LuO₂Sc [R3̄m] by r2SCAN meta-GGA (remark: without LO-TO splitting) -> maximum zone-center phonon frequency (no LO-TO splitting) 651 cm⁻¹